HgGa2Te4 (I-42m): theory against experiment

Lattice constant c: calculated: r²SCAN 12.64 Å | experiment: 12.037 Å (β)
Lattice constant a: calculated: r²SCAN 5.992 Å | experiment: 6.025 Å (β)